DFT results

1. Ni2IrAu (#123): r²SCAN average spin moment per Ni atom including induced moments 0.64 Bohr magnetons, average spin moment per Ir atom including induced moments 0.62 Bohr magnetons
2. Li4FeNbTe2O12 (#1): r²SCAN+U average spin moment per Fe atom including induced moments 5 Bohr magnetons
3. LaFe2Al2B (P4/mmm): r²SCAN average spin moment per Fe atom including induced moments 1.79 Bohr magnetons
4. FeThBr6 (C2/c): r²SCAN+U+rVV10 average spin moment per Fe atom including induced moments 4 Bohr magnetons
5. Tl3Fe2Cl8 (#2): r²SCAN average spin moment per Fe atom including induced moments 4.49 Bohr magnetons
6. SrAgW2O8 (#2): r²SCAN average spin moment per Ag atom including induced moments 0.75 Bohr magnetons
7. CrPaRuO6 (#163): r²SCAN average spin moment per Cr atom including induced moments 2.8 Bohr magnetons, average spin moment per Ru atom including induced moments 1.8 Bohr magnetons
8. Ba4ScRe2O12 (R-3m): r²SCAN average spin moment per Re atom including induced moments 0.49 Bohr magnetons
9. YMgFe (C2/m): r²SCAN average spin moment per Fe atom including induced moments 1.95 Bohr magnetons
10. VPd4Au (#47): r²SCAN average spin moment per V atom including induced moments 1.54 Bohr magnetons
11. manganese(III) oxide hydroxide (#62): r²SCAN+U average spin moment per Mn atom including induced moments 4 Bohr magnetons
12. Cr2Al3 (P4132): r²SCAN (remark: With all its spins parallel, the crystal lies 270 meV per spin above this order in r2SCAN, which is far less than in the model. So its spins don't follow the model, and none of these values can be relied on) average spin moment per Cr atom including induced moments 2.55 Bohr magnetons
13. Hf2Cr3Si (#194): r²SCAN (remark: With all its spins parallel, the crystal lies 20 meV per spin above this order in r2SCAN, which is far less than in the model. So its spins don't follow the model, and none of these values can be relied on) average spin moment per Cr atom including induced moments 1 Bohr magnetons
14. WFeRuZn (#216): r²SCAN (remark: With all its spins parallel, the crystal lies 92 meV per spin above this order in r2SCAN, which is far less than in the model. So its spins don't follow the model, and none of these values can be relied on) average spin moment per Fe atom including induced moments 1.68 Bohr magnetons
15. SrInIrO6 (#163): r²SCAN average spin moment per Ir atom including induced moments 1.97 Bohr magnetons
16. Cu3V4O12 (Im-3): r²SCAN average spin moment per V atom including induced moments 0.25 Bohr magnetons
17. V5Fe4P4 (I4/m): r²SCAN average spin moment per Fe atom including induced moments 2.42 Bohr magnetons
18. Sr2SmCu2TaO8 (P4/mmm): r²SCAN average spin moment per Cu atom including induced moments 0.64 Bohr magnetons
19. Ca2MnTe3 (#63): r²SCAN average spin moment per Mn atom including induced moments 4.9 Bohr magnetons
20. LiCuPdO4 (#74): r²SCAN average spin moment per Cu atom including induced moments 2 Bohr magnetons
21. Cs3Ag2Cl2F5 (#139): r²SCAN average spin moment per Ag atom including induced moments 0.70 Bohr magnetons
22. LiCrP2Se6 (C2): r²SCAN+rVV10 average spin moment per Cr atom including induced moments 3 Bohr magnetons
23. Er2CoAl3 (P63/mmc): r²SCAN average spin moment per Co atom including induced moments 0.82 Bohr magnetons
24. BiNi2FeO6 (#146): r²SCAN average spin moment per Fe atom including induced moments 4.86 Bohr magnetons
25. distorted trirutile CrTa2O6: r²SCAN+U average spin moment per Cr atom including induced moments 4 Bohr magnetons
26. RbCrVI6 (P312): r²SCAN+U+rVV10 average spin moment per Cr atom including induced moments 3 Bohr magnetons, average spin moment per V atom including induced moments 3 Bohr magnetons
27. NbVPd2 (P4/mmm): r²SCAN average spin moment per V atom including induced moments 1.79 Bohr magnetons
28. CuNi(SO4)2 (#14): r²SCAN+U average spin moment per Cu atom including induced moments 1 Bohr magnetons, average spin moment per Ni atom including induced moments 2 Bohr magnetons
29. VCoAs (#62): r²SCAN average spin moment per V atom including induced moments 1.85 Bohr magnetons, average spin moment per Co atom including induced moments 0.24 Bohr magnetons
30. NaCoPO4 (Pnma): r²SCAN+U average spin moment per Co atom including induced moments 3 Bohr magnetons
31. VCoB (#189): r²SCAN average spin moment per V atom including induced moments 0.49 Bohr magnetons, average spin moment per Co atom including induced moments 1.11 Bohr magnetons
32. NiRh2Ir (C2/m): r²SCAN average spin moment per Ni atom including induced moments 0.85 Bohr magnetons